formula  theory  R(Si-O_LG) in the reactant, LG = leaving group [Å]  overall Wiberg-Mayer bond order between the leaving ligand and the rest of the complex  relaxed force constant of the bond that breaks [N/m]  q_Bader(leaving ligand) in the reactant [e]  De (frozen fragment geometries) [kJ/mol]
the gas-phase reaction Si(NMe2)3(OCH2CF3) → Si(NMe2)3 + OCH2CF3  PBE0-D3(BJ)  1.663  0.69  404  -0.85  516